Simulation summary

KZnF₃(100)/InP(100) heterointerface, lattice match 2; r²SCAN+rVV10 with HSE06 band edges; valence-band offset (KZnF₃ minus InP): -3.31 eV; conduction-band offset (KZnF₃ minus InP): 1.68 eV
1L-CdPSe₃/1L-SnSe₂; HSE06 with r²SCAN's spin-orbit shift; theoretical band gap Eg of SnSe₂: 1.45 eV; theoretical band gap Eg of CdPSe₃: 2.37 eV
film of LaCuOS(101) on BaCu₂S₂(001); r²SCAN+rVV10; W_sep: 1.48 J/m^2; smallest cross-interface atomic separation: 2.00 angstrom; potential step due to the interface dipole: -0.711 eV
orthorhombic YMnSi (space group Pnma, no. 62); DFT-r2SCAN; minimum matching area on Si(001) within 2% lattice mismatch: 222 Å²; lattice mismatch strain with Si(001) at the best simple match: 5.1 %
1L-SrFI/1L-BiITe; r²SCAN+rVV10 with HSE06 band edges (remark: this method failed a lab check: barrier for holes); valence-band offset (BiITe minus SrFI): 1.44 eV
Pnma Pd3B(001) on Cmcm HfGe2(010); r²SCAN+rVV10; W_sep: 3.14 J/m^2; smallest cross-interface atomic separation: 2.30 angstrom; contact potential difference V_CPD: 1.16 eV
film of PtSb(101̄0) on Ta₂O₅(110); r²SCAN+rVV10 (remark: this method failed a lab check: work of separation); W_sep: 0.720 J/m^2
La₂Si₂O₇(011)/WS₂(0001) heterointerface; r²SCAN+rVV10 with HSE06 band edges; valence-band offset (La₂Si₂O₇ minus WS₂): -0.324 eV; conduction-band offset (La₂Si₂O₇ minus WS₂): 5.12 eV